Computed values

[r2SCAN] AcPdP (I41md): density = 8.82 g/cm³, cohesive energy = 5.04 eV/atom, states at Fermi level = 0.236 per eV per atom
[r²SCAN+rVV10] Cs2Ru3Rh3P5 (I-4m2, #119): density = 6.53 g/cm³, energy above competing phases = 36 meV/atom, cohesive energy = 5.14 eV/atom, states at Fermi level = 0.25 per eV per atom
[r2SCAN] Cs2BeTiO4 (F-43m, #216): density = 4.92 g/cm³, energy above competing phases = 44 meV/atom, cohesive energy = 5.32 eV/atom
[r²SCAN+rVV10] CaHg2F6 (I4/mmm): density = 7.42 g/cm³, cohesive energy = 3.53 eV/atom
[r2SCAN] Tb5Ni2In (P212121): density = 8.63 g/cm³, energy above competing phases = 74 meV/atom, states at Fermi level = 0.77 per eV per atom
[r2SCAN] Zn4B6O13 (I-43m, #217): density = 4.27 g/cm³, energy above competing phases = -39 meV/atom, cohesive energy = 5.78 eV/atom
[r2SCAN] Ce2Ni7RhP (Amm2, #38): density = 8.79 g/cm³, energy above competing phases = 13 meV/atom, cohesive energy = 5.03 eV/atom, states at Fermi level = 0.68 per eV per atom
[r2SCAN] Mo3Ge4Si2 (P4/nmm): density = 7.67 g/cm³, energy above competing phases = 26 meV/atom, cohesive energy = 4.87 eV/atom, states at Fermi level = 0.12 per eV per atom
[PBE] NbNi4Ir (F-43m): density = 11.67 g/cm³, energy above competing phases = 4 meV/atom, cohesive energy = 5.83 eV/atom, states at Fermi level = 1.13 per eV per atom
[r²SCAN+rVV10] ZrHg (P4/mmm, #123): density = 11.52 g/cm³, energy above competing phases = -59 meV/atom
[r²SCAN+rVV10] La5Sb3Br (P63/mcm): density = 6.96 g/cm³, energy above competing phases = -39 meV/atom, cohesive energy = 4.90 eV/atom, states at Fermi level = 0.59 per eV per atom
[r2SCAN] Pa2NiIn4Te2 (I4/mmm): density = 9.02 g/cm³, energy above competing phases = 17 meV/atom, cohesive energy = 4.02 eV/atom, states at Fermi level = 0.60 per eV per atom